Computed values

Compound	System	Method	Remark	Result
Si(100)-(2×1)-H phase with all dimers doubly occupied as H–Si–Si–H	band of the antisymmetric C-H stretch of CH3 bonded to C (6 modes per cell) at the reacting site after the step Si-H* + Hf(NEtMe)4 → Si-Hf(NEtMe)3* + HNEtMe, computational cell 1.2 nm² in area	r2SCAN+rVV10	the product may have lower forms	intensity-weighted mean harmonic frequency 3089 cm^-1; 0→1 transition wavenumber (Morse oscillator estimate) 2960 cm^-1; harmonic wavenumber ν̃ of the deuterated analogue (D instead of H) 2288 cm^-1
hydroxylated (101) face of α-cristobalite SiO₂ with 4.9 OH nm⁻² present as single silanols	band of the rock of CH3 bonded to N (the 2nd highest in wavenumber of 3 such; 2 modes per cell) at the reacting site before the step O-Hf(C5H5)(NMe2)2* → O-HfH(C5H5)(NMe2)* + MeN=CH2 (earlier: HfCp(NMe2)3 binds at O-H and loses NMe2 as HNMe2), computational cell 1.6 nm² in area	r2SCAN+rVV10	such values missed their lab check in r2SCAN+rVV10	intensity-weighted mean harmonic frequency 1159 cm^-1; harmonic wavenumber ν̃ of the deuterated analogue (D instead of H) 935 cm^-1